Simulation summary

NaBaBi [F-43m] | vdW-DF-C09 | hole mass (harmonic mean over directions): 1.678 m_e | shear modulus (Hill average): 8.23 GPa | Young's modulus (Hill average): 22.10 GPa | elastic constant C11: 38.95 GPa | elastic constant C12: 15.58 GPa
Sr2SeH2 [I4/mmm] | DFT-LDA (remark: doubtful) | hole mass (harmonic mean over directions): 0.879 m_e
N2H8AtCl [F-43m] | MS1 (remark: doubtful) | hole mass (harmonic mean over directions): 1.999 m_e
SrYNO [P4/mmm] | AM05 | hole mass (harmonic mean over directions): 0.283 m_e
BVO4 [I4_1/amd] | DFT-LDA | hole mass (harmonic mean over directions): 1.852 m_e | shear modulus (Hill average): 186.8 GPa | Young's modulus (Hill average): 463.4 GPa | elastic constant C11: 575.5 GPa | elastic constant C12: 70.98 GPa
BaBS3 [P1] | r2SCAN meta-GGA (remark: doubtful) | hole mass (harmonic mean over directions): 1.910 m_e
Cu2AlGaO4 [P-3m1], 1 + 1 superlattice | revTPSS (remark: doubtful) | hole mass (harmonic mean over directions): 4.144 m_e
Ga5P3Se3 [Pmm2] | GGA-PBEsol | hole mass (harmonic mean over directions): 0.457 m_e | shear modulus (Hill average): 33.27 GPa | Young's modulus (Hill average): 83.42 GPa | Poisson's ratio (Hill average): 0.254 | longitudinal speed of sound in a polycrystal: 4.656 km/s
Bi2OTe2 [C2/m] | r²SCAN+D3(BJ) (remark: doubtful) | hole mass (harmonic mean over directions): 0.461 m_e
SnPtO4 [I4_1md] | SG4 | hole mass (harmonic mean over directions): 2.036 m_e
AlAsO4 [F-43m] | GGA-PBEsol (remark: doubtful) | hole mass (harmonic mean over directions): 1.767 m_e
KTlIn2F4 [Pm] | GGA-PBEsol | hole mass (harmonic mean over directions): 0.311 m_e | shear modulus (Hill average): 9.91 GPa | Young's modulus (Hill average): 25.82 GPa | highest zone-centre vibration of the computed cell: 279.1 cm⁻¹ | Poisson's ratio (Hill average): 0.302 | longitudinal speed of sound in a polycrystal: 2.439 km/s
BaMg3O4 [Pm-3m] | HSE06 hybrid DFT (remark: doubtful) | hole mass (harmonic mean over directions): 0.632 m_e
SrNiH6 [R-3m] | TASK | hole mass (harmonic mean over directions): 0.585 m_e
TaIrGe [F-43m] | PBEsol+SOC (remark: doubtful) | hole mass (harmonic mean over directions): 0.882 m_e
Zn2CdHgS4 [P-42m] | r2SCAN meta-GGA | hole mass (harmonic mean over directions): 0.320 m_e | highest zone-centre vibration of the computed cell: 305.6 cm⁻¹ | energy of mixing from Cd3HgS4 and Zn3HgS4 in the P-43m structure: 5.535 meV/atom
Hg2Be2SSe3 [P3m1] | r2SCAN meta-GGA | hole mass (harmonic mean over directions): 0.220 m_e
Rb2AuI [P4/mmm] | GGA-PBEsol | hole mass (harmonic mean over directions): 0.380 m_e | shear modulus (Hill average): 8.75 GPa | Young's modulus (Hill average): 21.85 GPa | elastic constant C11: 28.90 GPa | elastic constant C12: 7.60 GPa
KLi3TiS4 [P-43m] | GGA-PBEsol | hole mass (harmonic mean over directions): 2.064 m_e | elastic constant C11: 44.03 GPa | elastic constant C12: 14.89 GPa | elastic constant C44: 0.23 GPa
KAsTe2 [R3m] | DFT-LDA | hole mass (harmonic mean over directions): 0.709 m_e
Li3Sb [Immm] | DFT-LDA (remark: doubtful) | hole mass (harmonic mean over directions): 0.274 m_e
PbTa2O6 [P4/mmm] | r²SCAN+rVV10 (remark: doubtful) | hole mass (harmonic mean over directions): 0.995 m_e
MgLu2SiO6 [R-3] | LMBJ (remark: doubtful) | hole mass (harmonic mean over directions): 2.886 m_e
Zn4Sn3GeN8 [P1] | GGA-PBEsol | hole mass (harmonic mean over directions): 0.215 m_e | shear modulus (Hill average): 72.71 GPa | Young's modulus (Hill average): 188.4 GPa | highest zone-centre vibration of the computed cell: 685.0 cm⁻¹ | energy of mixing from ZnGeN2 and ZnSnN2 in the Pna21 structure: 8.953 meV/atom | Poisson's ratio (Hill average): 0.296
Mg2CdZnO4 [R-3m] | LDA+U (remark: doubtful) | hole mass (harmonic mean over directions): 1.269 m_e
LiIrS2 [P-3m1] | mBEEF | hole mass (harmonic mean over directions): 0.745 m_e
CdAu2F8 [C2/m] | BEEF-vdW (remark: doubtful) | hole mass (harmonic mean over directions): 3.970 m_e
K3Bi3TeS2Se3 [Cm] | optB86b-vdW (remark: doubtful) | hole mass (harmonic mean over directions): 1.108 m_e
Ag2HgGeS2Se2 [C2] | mBJ (remark: doubtful) | hole mass (harmonic mean over directions): 0.471 m_e
Mg3Cd2ZnTe6 [P-4m2] | GGA-PBEsol | hole mass (harmonic mean over directions): 0.296 m_e | shear modulus (Hill average): 13.68 GPa | Young's modulus (Hill average): 36.81 GPa | elastic constant C11: 62.44 GPa | elastic constant C12: 22.90 GPa
In4AlN5 [Imm2] | r2SCAN meta-GGA (remark: doubtful) | hole mass (harmonic mean over directions): 0.828 m_e
Rb4SSe [R-3m] | rVV10 (remark: doubtful) | hole mass (harmonic mean over directions): 2.567 m_e